We ran HSE06 ΔSCF on r²SCAN+rVV10 geometries on a C atom (bonded to H, 2 C and Pt; one of 3 alike) of intact adsorbed Pt(MeCp)Me3 on hydroxylated monoclinic ZrO2(-111), with 4.5 bridging OH per nm² (coverage 0.75 per nm²) (remark: not checked against measurements) and found that its core-level C 1s binding-energy shift (relative to C bonded to H, 2 C and Pt in gaseous Pt(MeCp)Me3, a mean over 3 such atoms) is -0.66 eV.

We ran PBEsol ΔSCF on r²SCAN+rVV10 geometries on a C atom (bonded to O and 2 C, and to O of the surface) of intact adsorbed hexafluoroacetylacetone (enol) on clean Cu2O(111) (coverage 0.81 per nm²) (remark: not checked against measurements; another termination may be more stable; the surface is metastable, as it has a lower form; includes a rearrangement of the slab; at best metastable, as a reacted form is lower; less sure, as electrons probably drifted into a level that the hole pulls down) and found that its C 1s BE shift from the C site in an isolated Hhfac molecule coordinated to O and 2 C (adjacent non-hydrogen atoms at 1.23, 1.43 and 1.54 Å) is -1.05 eV.

When a C atom (bonded to 3 H and O; one of 4 alike) of intact adsorbed Hf(OMe)4 on amorphous SiO2 with 4.1 F atoms/nm² (coverage 0.69 per nm²) is calculated with PBEsol ΔSCF on r²SCAN+rVV10 geometries (remark: not checked against measurements; one small patch, and a learned potential made the glass; the surface is metastable, as it has a lower form; at best metastable, as a reacted form is lower), the C 1s binding energy shift relative to C bonded to 3 H and O in gas-phase Hf(OMe)4 is 0.34 eV.

We ran RPBE ΔSCF on r²SCAN+rVV10 geometries on a C atom (bonded to 3 H and N; one of 2 alike) of intact adsorbed SiH3(NMe2) on Ir(111)-(2×2)-O (θ = 1/4, fcc sites) (coverage 0.98 per nm²) (remark: not checked against measurements; at best metastable, as a reacted form is lower) and found that its core-level C 1s binding-energy shift (relative to C bonded to 3 H and N in gaseous SiH3(NMe2), after adding the adsorbate-free surface's work function) is -0.88 eV.